| crystal | symmetry | case | functional | remark | result | measured |
|---|---|---|---|---|---|---|
| iridium (Ir) | - | (001) face, thickness t = 9.6 Å | DFT (PBEsol) | - | work function 5.69 eV | work function 5.67 eV (fcc, single crystal, (001) face) |
| GeSSe | - | neutral V_Ge in a sheet, 48-site supercell | revPBE | doubtful | work function 5.50 eV | - |
| (100)-oriented orthorhombic Ti2Co4AgAl surface | Cmmm, no. 65 | thickness t = 15.1 Å | DFT (PBEsol) | - | mean distance to the nearest neighbour 2.449 Å; distance between the film's outermost nuclei 14.31 Å; shortest distance between two atoms 2.344 Å | - |
| orthorhombic IrCoNiCu | Pmm2, no. 25 | - | DFT (PBE) | - | density of states within about 0.2 eV of the Fermi level 1.176 states/eV per atom; mean Fermi velocity 2.619 10⁵ m/s; spin polarisation near the Fermi level -9.95 %; largest spin moment on one atom 1.613 μB | - |
| (110)-oriented rock-salt zirconium nitride surface | - | thickness t = 11.4 Å | DFT (PBE) | - | work function 2.85 eV | ZrN (Fm-3m): work function 3.9 eV |
| trigonal ordered Sn0.125Si0.375Ge0.5 | P3m1, no. 156 | Bi_Sn, substituted fraction x = 1/4 | PET-OMat-S (machine-learned potential) | - | substitution energy 0.80 eV | - |
| GeSi5C5Sn | P3m1 | - | GFN1-xTB (tight binding) | - | density of states within about 0.4 eV of the Fermi level 0.079 states/eV per atom | - |
| monoclinic ordered CdS0.2Te0.8 | Cm, no. 8 | Sb_Cd (site 4 of 5), substituted fraction x = 1/15 | DFT (PBE) | doubtful | substitution energy 2.13 eV | - |
| In2B3N5 | Imm2 | - | r2SCAN meta-GGA | - | calculated band gap 1.63 eV | - |
| monoclinic Si2CO6 | C2, no. 5 | N_C, substituted fraction x = 1/4 | DFT-LDA | - | largest spin moment on one atom 0.222 μB | - |
| rhombohedral GeBiSbTe4 | R3m, no. 160 | - | r²SCAN+rVV10 | doubtful: it includes the strain energy of another functional's geometry | energy of formation -0.14 eV/atom | - |
| trigonal Cd5ZnS6 | P3m1, no. 156 | neutral V_S (site 3 of 6), vs. pure elements, 48 atoms/cell | DFT (PBEsol) | - | defect formation energy 2.88 eV | - |